Calculated properties

Compound  Space group  Case  Method  Remark  Result
antifluorite magnesium germanide  -  Y<sub>Mg</sub>, 1 in 32  r²SCAN+D3(BJ)-ATM+SOC  -  substitution energy E<sub>sub</sub> -0.16 eV
YNi<sub>2</sub>Zn<sub>3</sub>  P6/mmm  neutral Zn<sub>Y</sub>, 36-atom cell  r2SCAN meta-GGA  -  density of states N(E) averaged over approximately E<sub>F</sub> ± 0.4 eV 0.580 states/eV per atom
Ag<sub>8</sub>Cu  -  (100) slab, about 9 Å thick ({731} on the underlying cubic axes), with Au for the outermost Ag  HSE06 hybrid DFT  doubtful  density of states N(E) averaged over approximately E<sub>F</sub> ± 0.2 eV 0.221 states/eV per atom
SnHgS2  P3m1  Br substituting for S (site 1 of 2), 1 in 18  HSE06 hybrid DFT  doubtful: it relaxed to a cell whose proportions differ from the given one's by over 8%  substitution energy E<sub>sub</sub> 0.44 eV
Ti<sub>5</sub>Sb<sub>3</sub>  P6<sub>3</sub>/mcm  W<sub>Ti</sub> (8-fold site), 1 in 20  r2SCAN meta-GGA  -  density of states N(E) averaged over approximately E<sub>F</sub> ± 0.4 eV 0.752 states/eV per atom; spin polarization ratio near the Fermi energy 13.25 %; M<sub>tot</sub> per cell 6.921 μ_B; largest local magnetic moment (spin contribution) 0.567 μ_B
Y<sub>4</sub>SeS<sub>2</sub>  R-3m  Cl<sub>S</sub>, 1 in 8  r²SCAN+SOC  -  density of states N(E) averaged over approximately E<sub>F</sub> ± 0.4 eV 0.557 states/eV per atom
Y<sub>8</sub>C<sub>4</sub>Bi  C2/m  neutral Y<sub>i</sub>, 26-atom cell  HSE12s  -  density of states N(E) averaged over approximately E<sub>F</sub> ± 0.4 eV 0.623 states/eV per atom
RuAl<sub>8</sub>  I4/mmm  (110) surface, 11.9 Å film  DFT (PBEsol)  -  work function 4.59 eV